DFT results

With RPBE, we obtain for Zn-for-Cu substitution at the (101)[010] symmetric tilt grain boundary in the θ phase CuAl₂ (one solute atom per 0.92 nm²) (remark: not checked against measurements; a lower structure of the clean boundary exists) an E_seg at the most stable segregation site, relative to a substitutional site in bulk CuAl₂ (negative if bound) of -0.02 eV.